DFT results

crystal & space group & system & method & result \\
\hline
CrTe$_2$ & - & two-dimensional (2D) nanosheet, +4% uniaxial strain in its plane, at right angles to a shortest lattice vector & DFT (PBEsol) & mean nearest-neighbor separation 2.668 Å; separation of the outermost nuclei along the surface normal 3.284 Å; shortest Cr–neighbor distance in the first coordination shell 2.668 Å; longest Cr bond length in the first coordination shell 2.700 Å; resulting in-plane strain in the transverse direction -2.183 % \\
FeTeS & Pmn2$_1$ & +2.25% shear strain between [001] and [100] & DFT (PBEsol) & mean nearest-neighbor separation 2.331 Å; shortest Te–neighbor distance in the first coordination shell 2.452 Å; longest Te bond length in the first coordination shell 2.592 Å \\
W3Zr2N5 & R-3m & on the lattice of Nb3Zr2N5 & DFT (PBE) & mean nearest-neighbor separation 2.209 Å; avg. NN distance at the W site (6 neighbors) 2.220 Å \\
HfZrVSe$_6$ & - & two-dimensional (2D) nanosheet & DFT (PBE) & mean nearest-neighbor separation 2.589 Å; separation of the outermost nuclei along the surface normal 3.161 Å; a-axis length 6.334 Å; avg. NN distance at the V site (6 neighbors) 2.564 Å \\
Sc$_2$In & P6$_3$/mmc & on the lattice of Y2In & DFT (PBEsol) & mean nearest-neighbor separation 3.153 Å; first-shell ⟨d⟩ at the Sc site 3.412 Å \\
GeBi2Sb2Te7 & P3m1 & +3% biaxial strain in the (0001) plane, other dimensions held & rev-vdW-DF2 & mean nearest-neighbor separation 3.097 Å; shortest Bi–neighbor distance in the first coordination shell 3.107 Å; longest Bi bond length in the first coordination shell 3.314 Å \\
K$_2$AgGaCl$_6$ & Fm$\bar{3}$m & -1.5% biaxial strain in the (111) plane, other dimensions held & DFT (PBEsol) & mean nearest-neighbor separation 2.606 Å; shortest Cl–neighbor distance in the first coordination shell 2.361 Å; longest Cl bond length in the first coordination shell 2.579 Å \\
Hf$_2$CSi & R$\bar{3}$m & +2% biaxial strain in the (0001) plane, other dimensions held & DFT (PBE) & mean nearest-neighbor separation 2.443 Å; shortest Si–neighbor distance in the first coordination shell 2.834 Å; longest Si bond length in the first coordination shell 2.834 Å \\
Nb$_2$O$_5$ & Pbam & +1% uniaxial strain along [010], other dimensions held & r2SCAN meta-GGA & mean nearest-neighbor separation 1.847 Å; shortest Nb–neighbor distance in the first coordination shell 1.794 Å; longest Nb bond length in the first coordination shell 2.106 Å \\
CoCuGe2 & Pnnm & on the lattice of IrCuGe2 & DFT (PBEsol) & mean nearest-neighbor separation 2.481 Å; avg. NN distance at the Co site (8 neighbors) 2.512 Å \\
CuInSe$_2$ & R3m & +2% uniaxial strain along [11-20], other dimensions held & DFT (PBEsol) & mean nearest-neighbor separation 2.464 Å; shortest Cu–neighbor distance in the first coordination shell 2.409 Å; longest Cu bond length in the first coordination shell 2.493 Å \\
W$_3$Mo$_2$ & C2/m & +3% shear strain between [001] and [010] & DFT (PBEsol) & mean nearest-neighbor separation 2.686 Å; shortest Mo–neighbor distance in the first coordination shell 2.685 Å; longest Mo bond length in the first coordination shell 2.761 Å \\
Ru$_7$B$_3$ & P6$_3$mc & +2% biaxial strain in the (10-10) plane, other dimensions held & r2SCAN meta-GGA & mean nearest-neighbor separation 2.149 Å; shortest Ru–neighbor distance in the first coordination shell 2.134 Å; longest Ru bond length in the first coordination shell 2.245 Å \\
TiS$_3$ & P2$_1$/m & on the lattice of HfS3 & r²SCAN+D3(BJ) & mean nearest-neighbor separation 2.257 Å; avg. NN distance at the Ti site (8 neighbors) 2.562 Å \\
CuSn$_3$O$_4$ & - & two-dimensional (2D) nanosheet, +6% uniaxial strain in its plane, at right angles to a shortest lattice vector, other dimensions held & DFT (PBEsol) & mean nearest-neighbor separation 2.071 Å; separation of the outermost nuclei along the surface normal 2.287 Å; shortest Cu–neighbor distance in the first coordination shell 1.956 Å; longest Cu bond length in the first coordination shell 1.956 Å \\
TiSnS$_2$Se$_2$ & P3m1 & on the lattice of HfSnS2Se2 & PBE+D3(BJ) & mean nearest-neighbor separation 2.574 Å; avg. NN distance at the Ti site (6 neighbors) 2.544 Å \\
TaTe$_2$ & R$\bar{3}$m & +3% uniaxial strain along [11-20], other dimensions held & PBE+D3(BJ) & mean nearest-neighbor separation 2.790 Å; shortest Te–neighbor distance in the first coordination shell 2.790 Å; longest Te bond length in the first coordination shell 2.802 Å \\
InGa$_4$YN$_6$ & P3m1 & -1.5% biaxial strain in the (0001) plane, other dimensions held & DFT (PBEsol) & mean nearest-neighbor separation 1.966 Å; shortest Ga–neighbor distance in the first coordination shell 1.912 Å; longest Ga bond length in the first coordination shell 1.989 Å \\
2H delafossite CuInO$_2$ & - & +1.6% biaxial strain in the (11-20) plane, other dimensions held & DFT (PBE) & mean nearest-neighbor separation 1.966 Å; shortest O–neighbor distance in the first coordination shell 1.877 Å; longest O bond length in the first coordination shell 1.877 Å \\
AlN & Fm-3m & -4.5% biaxial strain in the (110) plane, other dimensions held & r2SCAN meta-GGA & mean nearest-neighbor separation 1.931 Å; shortest N–neighbor distance in the first coordination shell 1.931 Å; longest N bond length in the first coordination shell 1.978 Å \\
Nb$_2$ZrMoO$_8$ & Pmm2 & +3% uniaxial strain along [010], other dimensions held & DFT (PBEsol) & mean nearest-neighbor separation 2.067 Å; shortest O–neighbor distance in the first coordination shell 2.031 Å; longest O bond length in the first coordination shell 2.588 Å \\
TaNbP$_2$ & Pmm2 & -1.5% biaxial strain in the (010) plane, other dimensions held & r2SCAN meta-GGA & mean nearest-neighbor separation 2.505 Å; shortest Nb–neighbor distance in the first coordination shell 2.505 Å; longest Nb bond length in the first coordination shell 2.516 Å \\
CaPdF$_6$ & R$\bar{3}$ & -3% biaxial strain in the (0001) plane, other dimensions held & DFT (PBEsol) & mean nearest-neighbor separation 1.952 Å; shortest F–neighbor distance in the first coordination shell 1.909 Å; longest F bond length in the first coordination shell 1.909 Å \\
SnSiCrO$_6$ & R3 & on the lattice of SnSiMoO6 & rev-vdW-DF2 & mean nearest-neighbor separation 1.864 Å; avg. NN distance at the Cr site (6 neighbors) 1.985 Å \\